Simulation summary

| formula | space group | case | method | remark | result |
|---|---|---|---|---|---|
| NbMoO5 | I4mm | - | PBE | - | D_calc 3.452 g cm⁻³; ⟨dNN⟩ 1.876 angstrom; cell parameter a 5.256 angstrom; lattice parameter c 9.364 angstrom; average distance from the Nb site to its 5 nearest neighbors 1.938 angstrom |
| 2H-zinc sulfide | - | biaxially strained by +1% in the (0001) plane | PET-OMat-S (machine-learned potential) | - | E_strained − E_unstrained 1.896 meV atom⁻¹; mean in-plane stress σ∥ (positive = tensile) 1.471 GPa |
| TiTaMo4 | Amm2 | +0.8% uniaxial deformation along [001] | PBE | - | DOS near EF (about ±0.2 eV) 0.650 states/eV per atom; E_strained − E_unstrained 0.716 meV atom⁻¹; σ (uniaxial, tension positive) 1.739 GPa |
| ordered GeS0.125Se0.875 | Cm | under uniaxial strain of -2.25% in the [010] direction, other dimensions fixed | LDA | - | calculated lowest direct bandgap 0.620 eV |
| CaPbTi2O6 | P4/mmm | - | MACE-MPA-0 (machine-learned potential) | - | E_f -2.84 eV per atom |
| W4Mo | C2/m | +2.4% biaxial strain in the (100) plane, other dimensions held | PBEsol | - | ⟨dNN⟩ 2.734 angstrom; shortest center-to-vertex distance in the Mo coordination polyhedron 2.733 angstrom; largest Mo–ligand distance in the first coordination shell 2.802 angstrom |
| CaCu5 | P6/mmm | +0.5% biaxial strain in the (0001) plane | r2SCAN | - | strain component in the direction normal to (0001) -0.504 % |
| AuAg2Sn3 | Fmm2 | - | LAK | doubtful | DOS near EF (about ±0.2 eV) 0.314 states/eV per atom |
| ordered Mg0.75Cd0.25O | Pm-3m | biaxially strained by -2% in the (001) plane | PBEsol | - | electron effective mass 0.26 m_e |
| BaMn4O8 | R-3m | - | PBEsol | - | mean atomic volume 13.2 Å3/atom |
| δ2-molybdenum mononitride | - | biaxially strained by +2.25% in the (0001) plane | PET-OMat-S (machine-learned potential) | - | E_strained − E_unstrained 17.67 meV atom⁻¹; mean in-plane stress σ∥ (positive = tensile) 11.94 GPa |
| Zn3GeTe | Pmmm | - | PBE | doubtful: it includes the strain energy of another functional's geometry | E_f 0.18 eV per atom |